compound	symmetry	case	experiment	functional	remark	result
Cu3PSe3S	Cm	-	-	DFT (r2SCAN)	-	G-modulus 32 GPa; E 83 GPa
MgAl2As2	R-3m	-	-	hybrid DFT (HSE06)	-	calculated Eg (direct) 1.97 eV
CsBa2SiO4F (112) surface	I4/mcm	-	-	DFT (r2SCAN)	-	ionization potential (IP) 3.20 eV
β-B2O3	Cmc21	temperature: 300	B2O3 (amorphous): thermal conductivity = 0.58 W/(m K) (300 K)	Boltzmann equation in the hybrid HSE06	-	mean phonon thermal conductivity at room temperature from Boltzmann transport with the HSE06 hybrid functional 120.50 W/(m K); lowest principal lattice thermal conductivity (LTC) at room temperature from an HSE06 phonon BTE calculation 108.63 W/(m K); ratio of largest to smallest principal lattice thermal conductivity at room temperature from the phonon Boltzmann equation at the HSE06 level 1.17; HSE06-BTE average phonon linewidth normalized by frequency at room temperature 0.32 %; proportion of lattice thermal conductivity due to interband phonon tunnelling at room temperature (Boltzmann transport, HSE06) 0.29 %
LuCu2InTe4	I-4	-	-	DFT (r2SCAN)	-	compression modulus 48 GPa
ZnPdIn2Te4	I-42m	-	-	DFT (r2SCAN)	-	volume 31.9 A^3/atom
LaCrS3	Pnma	-	-	DFT (r2SCAN)	-	volume 20.6 A^3/atom
Be2Ge3O8	P21/c	-	-	DFT (r2SCAN)	-	volume 8.9 A^3/atom
AsP	Cmc21	temperature: 300	-	HSE06+D3	-	lattice part of the thermal conductivity parallel to c at room temperature (Boltzmann transport theory, HSE06 hybrid DFT) 14.96 W/(m K)
K4CuIn5Se10	Cc	-	-	DFT (r2SCAN)	-	mass density 4.48 g/cc; ΔE vs. competing phases 37 meV atom⁻¹; cohesive energy (E_coh) 3.19 eV/atom
Ba6Ag2Zn	Fmmm	-	-	anisotropic Eliashberg theory in r2SCAN	-	anisotropic Eliashberg Tc (r2SCAN, with any spin-orbit correction) 0.1 K
MgTiCl6	P-31m	-	-	r2SCAN+U+rVV10	-	magnetic moment per atom 0.00 Bohr magnetons per atom
ZnAl2SiN4	P21	-	-	DFT (r2SCAN)	-	compression modulus 213 GPa
InGaHf3N3SeCl	P-3	-	-	r2SCAN+rVV10	-	mass density 8.34 g/cc; ΔE vs. competing phases 43 meV atom⁻¹; cohesive energy (E_coh) 6.01 eV/atom; DOS at EF 0.11 per eV per atom
ScNb3O6	P6322	-	-	hybrid DFT (HSE06)	-	volume 11.8 A^3/atom
CsRbCdSiSe4	I222	-	-	r2SCAN+rVV10	-	magnetic moment per atom 0.00 Bohr magnetons per atom
CuBe2	Fd-3m	(210) surface	-	DFT (r2SCAN)	-	surface energy γ 2.58 J m⁻²
SrSn3	R-3m	-	-	DFT (r2SCAN)	-	volume 33.9 A^3/atom
Sr5Pd4S	Immm	-	-	DFT (r2SCAN)	-	G-modulus 23 GPa; E 59 GPa
CaSn2S4	Cmmm	-	-	r2SCAN+rVV10	-	magnetic moment per atom 0.00 Bohr magnetons per atom
Li4Ag3Sb2	P3m1	-	-	DFT (r2SCAN)	-	ΔHf -0.43 eV/atom
Nb2V2C3	C2/m	-	-	anisotropic Eliashberg theory in r2SCAN	-	anisotropic Eliashberg Tc (r2SCAN, with any spin-orbit correction) 1.4 K
ordered Sn0.5Ge0.5S	P21	-	-	r2SCAN+rVV10	-	calculated band gap 1.74 eV
Fe(OH)F (11-20) surface	R3m	-	-	r2SCAN+rVV10	-	surface energy γ 0.79 J m⁻²
TlHf2V3O12	R-3c	-	-	DFT (r2SCAN)	-	mass density 4.95 g/cc; ΔE vs. competing phases -24 meV atom⁻¹; cohesive energy (E_coh) 6.36 eV/atom
zinc-blende boron monophosphide (311) surface	-	-	-	r2SCAN+rVV10	may be polar	surface energy γ 2.42 J m⁻²
scandium orthoniobate	P21/c	wavelength: 193	-	HSE06 with independent particles, at long wavelengths	-	static refractive index (HSE06, independent-particle approximation) 2.14; static birefringence Δn (HSE06, IPA) 0.137
ScMg9N2	R3m	-	-	DFT (PBEsol)	-	electron-phonon resistivity at 300 K 10.0 uOhm cm
CaSn4Se5	I4/m	-	-	r2SCAN+rVV10	-	mass density 5.63 g/cc; ΔE vs. competing phases 49 meV atom⁻¹; cohesive energy (E_coh) 3.76 eV/atom
Ra2BaCoO4(O2)	P-1	-	-	r2SCAN+U	-	calculated band gap 1.57 eV
BiAsSe3	Pnma	-	-	Meep, on r2SCAN+rVV10 with the gap of HSE06	-	wire-grid polarizer extinction ratio at 365 nm 48.1 dB; transmittance of the wire-grid polariser at a wavelength of 365 nm 59 %
AlGe3O8	Immm	-	-	G₀W₀@r2SCAN	-	G0W0/r2SCAN relative band narrowing at EF 1 %; r2SCAN+G0W0 occupied QP bandwidth 10.41 eV; Fermi-level renormalisation factor Z from single-shot GW on r²SCAN 0.42